HSE06 predicts that a vacant O site near the interface of SiO2 on both polar faces of Al0.25Ga0.75N (1.4 Å into the amorphous SiO2 from interface 2, the N face, (000-1), of Al0.25Ga0.75N against SiO2, at a site bonded to 2 Si) (remark: one site in one model; not converged with the cell's size; this method missed its lab check) has an E_t − E_v (+2/0), Al0.25Ga0.75N of 1.98 eV, a distance below the Al0.25Ga0.75N CBM of the Fermi level at which charge states +2 and 0 have equal formation energy of 1.74 eV, a (+2/0) charge transition level above the a-SiO2 VBM of 2.84 eV and a (+2/0) charge transition level below the CBM of amorphous SiO2 of 4.63 eV.
HSE06 predicts that a •N≡Ga3 dangling bond with an added F, near the interface of Al2O3 on Al0.25Ga0.75N(0001) (1.2 Å into the Al0.25Ga0.75N from interface 2, the N face, (000-1), of Al0.25Ga0.75N against Al2O3) (remark: one site in one model; a lower structure may be missing; the passivant doesn't stay bonded at the defect; the defect moves or rebonds away from this site; its depth differs with its charge; this method missed its lab check) has an E_t − E_v (0/-1), Al0.25Ga0.75N of 1.26 eV and an E_t − E_v (-1/-2), Al0.25Ga0.75N of 1.94 eV.
r2SCAN gives the nitrogen-vacancy–fluorine complex near the interface of Si3N4-capped polar Al0.25Ga0.75N (1.4 Å into the Al0.25Ga0.75N from interface 1, the metal face, (0001), of Al0.25Ga0.75N against Si3N4) (remark: one site in one model; the same calculation in HSE06 missed its lab check) an E_t − E_v (+2/0), Al0.25Ga0.75N of 2.22 eV.